Q: What does PBEsol ΔSCF on r2SCAN geometries give for substitutional Y on the Hf site adjacent to substitutional W on the Hf site in m-HfO$_{2}$ (charge +1, atom: W with 7 O at 1.86 to 2.22 Å, part of the defect) (remark: such values missed their lab check, which had only other elements)?
A: The W 4f XPS chemical shift vs. W on the Hf site (q = +2) is -0.26 eV.